## CuGeSbTe in #160
DFT-PBEsol results
N(E) within ~0.2 eV of EF: 0.205 states/eV per atom
mean magnitude of the group velocity on the Fermi surface: 5.254 10⁵ m/s
VRH shear modulus G: 21.58 GPa
VRH Young's modulus: 57.60 GPa
elastic stiffness coefficient c11: 87.51 GPa
elastic stiffness coefficient c12: 49.42 GPa

## Ta2NbTi3C3 in P3m1
DFT (LDA) results
N(E) within ~0.2 eV of EF: 0.991 states/eV per atom